## HfSi4C4Sn (space group Cm)
r2SCAN meta-GGA results
heat of formation: 0.13 eV/atom

## BiCdIn3 (space group P2_1/m)
DFT (PBEsol) results
a-axis lattice constant: 4.688 angstrom
b-axis lattice constant: 4.995 angstrom
c lattice constant: 11.34 angstrom
density: 8.495 g cm⁻³
average nearest-neighbour interatomic distance: 3.173 angstrom
lattice parameter β (conventional cell): 101.4 degrees